First-principles data

Q: What does PBEsol give for ordered Zn0.5Cd0.5In2O4 in F-43m?
A: The bulk modulus is 144 GPa.

Q: What does PET-OMat-S (machine-learned potential) give for Mg3La3TlGa2 in P-6?
A: The bulk modulus is 47 GPa.

Task: estimate the PET-OMat-S (machine-learned potential) result for ordered Sc0.5In0.5N in R-3m.
Answer: bulk modulus 176 GPa

Q: What does PET-OMat-S (machine-learned potential) give for Sn2Pb2SSe2Te in Pmmm?
A: The bulk modulus is 46 GPa.